DFT results

At the HISS level, the neutral Hᵢ defect in La₂P₂PdPt (space group #187) (supercell of 24 atoms) shows a density of states within about 0.4 eV of the Fermi level of 0.164 states/eV per atom.